{"formula": "gaseous HfCp(NH2)2⁺", "case": "cation of: diamido(cyclopentadienyl)hafnium", "xc": "ωB97M-V//ωB97X-D3(BJ)", "multiplicity of the electronic ground state": 1}
{"formula": "c-silicon", "case": "interstitial sodium atom, q = +1", "xc": "HSE", "remark": "its small supercell probably lowers the symmetry", "direction-independent on-site spring constant k of sodium [eV/Å²]": 8.7}
{"formula": "amorphous Al3O3N", "case": "reaction Al-N + H2O → Al-OH + H-N of one molecule with one Al-N bond, at one 1.82 Å bond picked as typical, with the attacked Al bonded to 2 O and 2 N, and the leaving N to 4 Al at angles of 106°, 115° and 127° to the bond", "xc": "r²SCAN on r²SCAN+rVV10 geometries", "remark": "not checked against measurements; a learned potential made the glass; other bonds change too; the search is unsure in glasses with a metal", "encounter complex energy relative to the infinitely separated molecule and glass [eV]": 0.55}
{"formula": "baddeleyite-type hafnium oxide", "case": "arsenic dopant on an oxygen site, O site with Hf coordination number 4 and average bond distance 2.20 Å, supercell moment 0 μB for charge +5, 1 μB for charge +4, metastable atomic arrangement for charge +5", "xc": "DD-r²SCAN", "remark": "it has rearranged away from the named sites; one charge is never the lowest (negative U); an unsure charge correction; such values missed their lab check", "E(q = +5, Req of q = +4) − E(q = +5, Req of q = +5) [eV]": 1.66, "HR factor, q = +5, starting at the q = +4 geometry": 58, "effective phonon energy ħΩ in charge state +5, along the +5/+4 configuration coordinate [meV]": 25, "E(q = +4, Req of q = +5) − E(q = +4, Req of q = +4) [eV]": 2.96, "HR factor, q = +4, starting at the q = +5 geometry": 120, "effective phonon energy ħΩ in charge state +4, along the +5/+4 configuration coordinate [meV]": 23}
{"formula": "gas-phase dissociative ionization e⁻ + AlH3(NMe3) → AlH3 + NMe3⁺ + 2 e⁻", "xc": "B2GP-PLYP-D3(BJ)//ωB97X-D3(BJ)", "remark": "not checked against measurements", "thermochemical onset at 0 K [eV]": 9.08}
{"formula": "cubic rhodium (Rh)", "sg": "#225", "case": "freestanding 1.1-nm-thick (111)-oriented thin film, 5-atomic-layer slab, ordered O adsorption on the top side at a coverage of 8 × 10¹⁴ atoms/cm², conduction along [10-1] at 300 K", "xc": "RPBE on rescaled r²SCAN geometries", "remark": "not checked against measurements; functionals differ widely on its moments", "conductance per unit width in the ballistic limit (Fermi energy shifted by -0.2 eV) [G₀/nm]": 21.5, "conductance per unit width in the ballistic limit (Fermi energy shifted by -0.1 eV) [G₀/nm]": 23.0, "conductance per unit width in the ballistic limit (Fermi energy shifted by +0.1 eV) [G₀/nm]": 19.9, "conductance per unit width in the ballistic limit (Fermi energy shifted by +0.2 eV) [G₀/nm]": 19.0}
{"formula": "alpha-quartz silica", "case": "defect pair of a carbon dopant on an oxygen site and an interstitial fluorine atom, charge 0, spin 1/2, about C1 symmetry, nucleus: O with 2 Si at 1.61 to 1.62 Å, 2.79 Å from the atom with the most spin", "xc": "r²SCAN on HSE06 geometries", "remark": "in a test radical the isotropic part was over 25% off the all-electron value", "Fermi contact hyperfine coupling a_iso of ¹⁷O [MHz]": -5.51, "anisotropic ¹⁷O hyperfine coupling constant b (A∥ = a + 2b) [MHz]": -3.43}
{"formula": "hydrogen interstitial defect in amorphous In-Ga-Zn oxide of metal composition In:Ga:Zn = 3:2:1", "case": "simulation cell of 174 atoms, sample ID 8, Fermi level at the conduction band bottom, energies vs. ½H2", "xc": "DD-PBE0", "remark": "a learned potential made the glass; not checked against measurements", "lowest defect formation energy over all sites, charge state +1 [eV]": -0.61, "formation energy E_f at the most favorable site for charge -1, with the -1 state restricted to the hydride [eV]": 0.05}
{"formula": "fluorine interstitial defect in amorphous In-Ga-Zn oxide of metal composition In:Ga:Zn = 1:4:1", "case": "fluoride site at q = -1, F–In bond lengths 2.19 and 2.21 Å, Fermi level at the CBM, referenced to ½F2", "xc": "DD-PBE0", "remark": "a learned potential made the glass; not checked against measurements; one site in one model", "E_f (q = -1) [eV]": -4.30}
{"formula": "second intermediate in the aqueous cleavage of the Ta-O bond of TaO(OH)2-OTaO(OH)2 (a cluster model of Ta2O5) by two HF", "case": "3 further explicit waters, etchant at 1 mol/L, its parts already together, a path on which the metal first binds the new group; at this point: with the bond whole and a new group other than water on the metal", "xc": "B3LYP-D4/C-PCM", "interatomic distance r(Ta-O) for the bond to the departing group [Å]": 1.995}
{"formula": "the Σ3 (112) twin boundary in B20 CoSi", "xc": "GGA-PBEsol", "remark": "not checked against measurements", "excess energy of the grain boundary per unit area [J m-2]": 1.179}
{"formula": "the gas-phase ligand exchange TiCl4 + SiH(CH3)3 → TiHCl3 + SiCl(CH3)3", "xc": "PW6B95-D3(BJ)//ωB97X-D3(BJ)", "remark": "not checked against measurements", "ΔH of reaction at 298 K [kJ mol⁻¹]": 59.8}